Relaxed structures from a DFT study of the etch step (*Si)3CH + CH3(g) → (*Si)3C• + CH4(g) (CH3• taking H) on 4H-SiC(000-1), with one H on each top C atom

They can include metastable forms, forms that only their symmetry keeps from distorting, and reference structures, such as a clean host or a free molecule. Many lattices were held, and may come from another functional. Learned potentials proposed many of the starting structures, and made any amorphous part.

A slab (49 C, 27 H and 48 Si atoms, net moment 1 μB), relaxed in r2SCAN+rVV10 with the first 36 atoms held:
124
Lattice="10.6518 0 0 -5.3259 9.2248 0 0 0 27.5" pbc="T T F"
H 0 0 6
H 5.326 0 6
H 2.663 1.537 6
H 7.989 1.537 6
H 0 3.075 6
H 5.326 3.075 6
H -2.663 4.612 6
H 2.663 4.612 6
H 0 6.15 6
H 5.326 6.15 6
H -2.663 7.687 6
H 2.663 7.687 6
Si 0 0 7.491
Si 5.326 0 7.491
Si 2.663 1.537 7.491
Si 7.989 1.537 7.491
Si 0 3.075 7.491
Si 5.326 3.075 7.491
Si -2.663 4.612 7.491
Si 2.663 4.612 7.491
Si 0 6.15 7.491
Si 5.326 6.15 7.491
Si -2.663 7.687 7.491
Si 2.663 7.687 7.491
C 3.551 0 8.114
C 8.877 0 8.114
C 0.888 1.537 8.114
C 6.214 1.537 8.114
C -1.775 3.075 8.114
C 3.551 3.075 8.114
C 0.888 4.612 8.114
C 6.213 4.612 8.114
C -1.775 6.15 8.114
C 3.551 6.15 8.114
C -4.438 7.687 8.114
C 0.888 7.687 8.114
Si 3.551 0 10.005
Si 8.877 0 10.005
Si 0.888 1.537 10.005
Si 6.213 1.537 10.005
Si -1.775 3.075 10.005
Si 3.551 3.075 10.005
Si 0.888 4.612 10.005
Si 6.214 4.613 10.005
Si -1.775 6.15 10.005
Si 3.551 6.15 10.005
Si -4.438 7.687 10.005
Si 0.888 7.688 10.005
C 0 0 10.639
C 5.326 0 10.639
C 2.663 1.538 10.639
C 7.989 1.538 10.639
C 0 3.075 10.639
C 5.326 3.075 10.639
C -2.663 4.612 10.639
C 2.663 4.613 10.639
C 0 6.15 10.639
C 5.326 6.15 10.639
C -2.663 7.687 10.639
C 2.663 7.687 10.639
Si 0 0 12.522
Si 5.326 0 12.522
Si 2.663 1.538 12.522
Si 7.989 1.538 12.523
Si 0 3.075 12.522
Si 5.326 3.075 12.523
Si -2.663 4.613 12.523
Si 2.663 4.613 12.523
Si 0 6.15 12.522
Si 5.326 6.15 12.522
Si -2.663 7.688 12.522
Si 2.663 7.687 12.523
C 1.775 0.001 13.152
C 7.101 0 13.153
C -0.888 1.538 13.153
C 4.438 1.538 13.153
C 1.775 3.075 13.153
C 7.101 3.075 13.154
C -0.887 4.613 13.152
C 4.438 4.613 13.153
C -3.551 6.151 13.153
C 1.775 6.15 13.153
C -0.888 7.687 13.152
C 4.438 7.687 13.154
Si 1.775 0.001 15.041
Si 7.101 0 15.044
Si -0.888 1.538 15.044
Si 4.438 1.538 15.044
Si 1.775 3.076 15.043
Si 7.102 3.077 15.046
Si -0.889 4.613 15.043
Si 4.438 4.613 15.044
Si -3.55 6.15 15.043
Si 1.775 6.15 15.044
Si -0.888 7.688 15.043
Si 4.438 7.687 15.045
C 0 0.001 15.64
C 5.326 0 15.64
C 2.663 1.538 15.639
C 7.989 1.538 15.641
C 0 3.076 15.64
C 5.326 3.075 15.641
C -2.663 4.615 15.638
C 2.663 4.613 15.64
C -0.001 6.15 15.64
C 5.327 6.15 15.641
C -2.663 7.689 15.637
C 2.663 7.688 15.64
H 0.002 0 16.743
H 2.662 1.537 16.743
H 7.992 1.534 16.744
H 0.001 3.077 16.743
H 5.321 3.078 16.744
H -2.661 4.613 16.742
H 2.663 4.613 16.744
H -0.004 6.148 16.743
H 5.329 6.147 16.744
H -2.663 7.695 16.74
H 2.663 7.688 16.744
H -0.001 9.223 16.743
H 7.073 2.981 18.769
H -1.724 3.184 18.886
C 7.934 3.493 19.177
H 7.8 4.309 19.871

A slab (49 C, 27 H and 48 Si atoms, net moment 1 μB), relaxed in r2SCAN+rVV10 with the first 36 atoms held:
124
Lattice="10.6518 0 0 -5.3259 9.2248 0 0 0 27.5" pbc="T T F"
H 0 0 6
H 5.326 0 6
H 2.663 1.537 6
H 7.989 1.537 6
H 0 3.075 6
H 5.326 3.075 6
H -2.663 4.612 6
H 2.663 4.612 6
H 0 6.15 6
H 5.326 6.15 6
H -2.663 7.687 6
H 2.663 7.687 6
Si 0 0 7.491
Si 5.326 0 7.491
Si 2.663 1.537 7.491
Si 7.989 1.537 7.491
Si 0 3.075 7.491
Si 5.326 3.075 7.491
Si -2.663 4.612 7.491
Si 2.663 4.612 7.491
Si 0 6.15 7.491
Si 5.326 6.15 7.491
Si -2.663 7.687 7.491
Si 2.663 7.687 7.491
C 3.551 0 8.114
C 8.877 0 8.114
C 0.888 1.537 8.114
C 6.214 1.537 8.114
C -1.775 3.075 8.114
C 3.551 3.075 8.114
C 0.888 4.612 8.114
C 6.213 4.612 8.114
C -1.775 6.15 8.114
C 3.551 6.15 8.114
C -4.438 7.687 8.114
C 0.888 7.687 8.114
Si 3.551 0 10.005
Si 8.877 0 10.005
Si 0.888 1.537 10.005
Si 6.213 1.537 10.005
Si -1.775 3.075 10.005
Si 3.55 3.075 10.005
Si 0.888 4.612 10.005
Si 6.213 4.612 10.005
Si -1.775 6.15 10.005
Si 3.55 6.15 10.005
Si -4.438 7.687 10.005
Si 0.888 7.687 10.005
C 0 0 10.639
C 5.326 0 10.639
C 2.663 1.537 10.639
C 7.989 1.537 10.639
C 0 3.075 10.639
C 5.326 3.075 10.639
C -2.663 4.612 10.638
C 2.663 4.612 10.639
C 0 6.15 10.639
C 5.326 6.15 10.639
C -2.663 7.687 10.639
C 2.663 7.687 10.639
Si 0 0 12.522
Si 5.326 0 12.522
Si 2.663 1.537 12.522
Si 7.989 1.537 12.522
Si 0 3.074 12.521
Si 5.325 3.075 12.522
Si -2.663 4.612 12.521
Si 2.663 4.612 12.522
Si 5.325 6.15 12.522
Si 0 6.15 12.522
Si -2.663 7.687 12.522
Si 2.663 7.687 12.522
C 1.775 0 13.153
C 7.101 0 13.153
C -0.888 1.537 13.152
C 4.438 1.537 13.153
C 1.775 3.075 13.153
C 7.101 3.074 13.15
C -0.887 4.612 13.15
C 4.438 4.612 13.153
C 1.775 6.15 13.153
C -3.551 6.15 13.151
C -0.888 7.687 13.153
C 4.438 7.687 13.153
Si 1.775 0 15.043
Si 7.101 0 15.043
Si -0.888 1.538 15.043
Si 4.438 1.537 15.043
Si 1.775 3.075 15.043
Si 7.102 3.076 15.04
Si -0.889 4.612 15.04
Si 4.438 4.612 15.043
Si -3.55 6.149 15.041
Si 1.775 6.149 15.043
Si -0.888 7.687 15.044
Si 4.438 7.688 15.043
C 0 0 15.64
C 5.326 0 15.64
C 2.663 1.537 15.639
C 7.988 1.538 15.638
C 0 3.075 15.638
C 5.326 3.075 15.639
C -2.663 4.612 15.631
C 2.663 4.612 15.64
C -0.001 6.149 15.639
C 5.326 6.15 15.639
C -2.663 7.687 15.639
C 2.663 7.687 15.639
H -0.001 0.001 16.743
H 5.326 0.001 16.744
H 2.663 1.538 16.743
H 7.988 1.541 16.741
H -0.002 3.077 16.741
H 5.328 3.076 16.742
H -2.662 4.609 16.735
H 2.663 4.612 16.743
H -0.003 6.147 16.742
H 5.328 6.149 16.742
H -2.664 7.686 16.743
H 2.662 7.687 16.743
H 7.104 3.886 19.235
C 7.97 4.532 19.219
H -2.808 5.603 19.161
H -1.689 4.106 19.259

A slab (49 C, 27 H and 48 Si atoms, net moment 1 μB), relaxed in r2SCAN+rVV10 with the first 36 atoms held:
124
Lattice="10.6518 0 0 -5.3259 9.2248 0 0 0 27.5" pbc="T T F"
H 0 0 6
H 5.326 0 6
H 2.663 1.537 6
H 7.989 1.537 6
H 0 3.075 6
H 5.326 3.075 6
H -2.663 4.612 6
H 2.663 4.612 6
H 0 6.15 6
H 5.326 6.15 6
H -2.663 7.687 6
H 2.663 7.687 6
Si 0 0 7.491
Si 5.326 0 7.491
Si 2.663 1.537 7.491
Si 7.989 1.537 7.491
Si 0 3.075 7.491
Si 5.326 3.075 7.491
Si -2.663 4.612 7.491
Si 2.663 4.612 7.491
Si 0 6.15 7.491
Si 5.326 6.15 7.491
Si -2.663 7.687 7.491
Si 2.663 7.687 7.491
C 3.551 0 8.114
C 8.877 0 8.114
C 0.888 1.537 8.114
C 6.214 1.537 8.114
C -1.775 3.075 8.114
C 3.551 3.075 8.114
C 0.888 4.612 8.114
C 6.213 4.612 8.114
C -1.775 6.15 8.114
C 3.551 6.15 8.114
C -4.438 7.687 8.114
C 0.888 7.687 8.114
Si 3.551 0 10.005
Si 8.877 0 10.005
Si 0.888 1.537 10.005
Si 6.214 1.537 10.006
Si -1.776 3.076 10.007
Si 3.55 3.075 10.005
Si 0.888 4.612 10.006
Si 6.215 4.612 10.007
Si -1.776 6.148 10.007
Si 3.55 6.149 10.005
Si -4.438 7.687 10.006
Si 0.888 7.688 10.005
C 0 0 10.64
C 5.326 0 10.64
C 2.663 1.537 10.639
C 7.989 1.537 10.638
C 0 3.074 10.638
C 5.325 3.075 10.638
C -2.663 4.612 10.644
C 2.663 4.612 10.64
C 5.325 6.15 10.638
C 0 6.151 10.638
C -2.662 7.688 10.638
C 2.663 7.687 10.639
Si 0 0.001 12.525
Si 2.663 1.537 12.524
Si 7.989 1.535 12.521
Si 0.002 3.074 12.521
Si 5.324 3.073 12.521
Si -2.663 4.612 12.534
Si 2.664 4.612 12.525
Si 0.002 6.151 12.522
Si 5.324 6.151 12.521
Si -2.663 7.69 12.522
Si 2.663 7.687 12.524
Si -0.001 9.224 12.525
C 7.096 3.067 13.148
C -0.878 4.612 13.148
C -3.555 6.158 13.148
C 1.775 0.001 13.154
C -0.888 1.538 13.154
C 4.437 1.536 13.154
C 1.776 3.074 13.154
C 4.439 4.612 13.154
C 1.776 6.15 13.154
C -0.888 7.686 13.155
C 4.437 7.688 13.154
C 1.775 9.223 13.154
Si 1.775 0.001 15.046
Si -0.888 1.539 15.047
Si 4.437 1.536 15.045
Si 1.777 3.074 15.045
Si 4.44 4.612 15.047
Si 1.776 6.15 15.046
Si -0.889 7.686 15.047
Si 4.437 7.688 15.045
Si 1.775 9.223 15.045
Si 7.094 3.063 15.052
Si -0.874 4.612 15.052
Si -3.558 6.162 15.052
C -2.663 4.612 15.486
C 0 0 15.64
C 5.326 0 15.639
C 2.663 1.537 15.641
C 7.989 1.533 15.647
C 0.003 3.072 15.647
C 5.322 3.073 15.647
C 2.663 4.612 15.64
C 0.003 6.152 15.648
C 5.322 6.152 15.647
C -2.663 7.691 15.648
C 2.663 7.687 15.641
H 5.328 0.002 16.742
H 2.664 1.538 16.744
H 7.99 1.53 16.749
H 0.005 3.071 16.75
H 5.318 3.073 16.749
H 2.663 4.612 16.743
H 5.32 6.152 16.75
H 2.663 7.688 16.744
H -5.326 9.224 16.744
H 0.003 6.154 16.751
H -2.661 7.692 16.751
H -2.508 5.018 18.083
C -2.482 5.065 19.174
H -1.521 4.695 19.532
H -2.617 6.097 19.502
H 7.37 4.448 19.583

A slab (49 C, 27 H and 48 Si atoms, net moment 1 μB), relaxed in r2SCAN+rVV10 with the first 36 atoms held:
124
Lattice="10.6518 0 0 -5.3259 9.2248 0 0 0 27.5" pbc="T T F"
H 0 0 6
H 5.326 0 6
H 2.663 1.537 6
H 7.989 1.537 6
H 0 3.075 6
H 5.326 3.075 6
H -2.663 4.612 6
H 2.663 4.612 6
H 0 6.15 6
H 5.326 6.15 6
H -2.663 7.687 6
H 2.663 7.687 6
Si 0 0 7.491
Si 5.326 0 7.491
Si 2.663 1.537 7.491
Si 7.989 1.537 7.491
Si 0 3.075 7.491
Si 5.326 3.075 7.491
Si -2.663 4.612 7.491
Si 2.663 4.612 7.491
Si 0 6.15 7.491
Si 5.326 6.15 7.491
Si -2.663 7.687 7.491
Si 2.663 7.687 7.491
C 3.551 0 8.114
C 8.877 0 8.114
C 0.888 1.537 8.114
C 6.214 1.537 8.114
C -1.775 3.075 8.114
C 3.551 3.075 8.114
C 0.888 4.612 8.114
C 6.213 4.612 8.114
C -1.775 6.15 8.114
C 3.551 6.15 8.114
C -4.438 7.687 8.114
C 0.888 7.687 8.114
Si 3.551 0 10.005
Si 8.877 0 10.005
Si 0.888 1.537 10.005
Si 6.214 1.537 10.005
Si -1.775 3.075 10.005
Si 3.551 3.075 10.005
Si 0.888 4.612 10.005
Si 6.214 4.612 10.005
Si -1.775 6.15 10.005
Si 3.551 6.15 10.005
Si -4.438 7.688 10.005
Si 0.888 7.687 10.005
C 0 0 10.639
C 5.326 0 10.639
C 2.663 1.537 10.639
C 7.989 1.537 10.639
C 0 3.075 10.638
C 5.326 3.075 10.638
C -2.663 4.612 10.639
C 2.664 4.612 10.639
C 0 6.15 10.639
C 5.327 6.15 10.639
C -2.662 7.687 10.639
C 2.663 7.687 10.639
Si 0.001 0 12.522
Si 5.327 -0.001 12.522
Si 2.664 1.537 12.522
Si 7.989 1.537 12.522
Si 0.001 3.074 12.522
Si 5.326 3.074 12.522
Si -2.662 4.612 12.522
Si 2.664 4.612 12.523
Si 0.001 6.149 12.522
Si 5.326 6.149 12.522
Si -2.662 7.687 12.522
Si 2.664 7.687 12.522
C 1.776 0 13.153
C 7.102 0 13.153
C -0.887 1.537 13.152
C 4.439 1.537 13.153
C 1.776 3.075 13.153
C 7.101 3.074 13.151
C -0.887 4.612 13.151
C 4.439 4.612 13.153
C 1.776 6.149 13.153
C -3.55 6.15 13.151
C -0.887 7.687 13.153
C 4.439 7.687 13.153
Si 1.776 -0.001 15.044
Si 7.102 -0.001 15.043
Si -0.887 1.537 15.042
Si 4.44 1.537 15.044
Si 1.776 3.074 15.043
Si 7.102 3.075 15.041
Si -0.888 4.612 15.041
Si 4.439 4.612 15.044
Si -3.55 6.148 15.042
Si 1.776 6.149 15.043
Si -0.887 7.686 15.043
Si 4.44 7.687 15.044
C 0.001 0 15.64
C 2.664 1.537 15.639
C 7.99 1.537 15.637
C 0 3.075 15.638
C 5.327 3.075 15.639
C -2.663 4.611 15.634
C 2.664 4.611 15.639
C 0 6.149 15.638
C 5.327 6.15 15.64
C -2.663 7.686 15.64
C 2.664 7.686 15.639
C 0.001 9.223 15.64
H 0.001 0 16.743
H 2.665 1.538 16.743
H 7.99 1.539 16.741
H -0.001 3.077 16.741
H 5.33 3.075 16.743
H -2.663 4.611 16.739
H 2.662 4.61 16.742
H -0.001 6.146 16.742
H 5.33 6.151 16.743
H -2.665 7.683 16.743
H 2.664 7.687 16.743
H 0.002 9.222 16.743
H 6.809 4.615 19.321
C 7.889 4.659 19.339
H -2.261 5.616 19.336
H 8.466 3.747 19.378
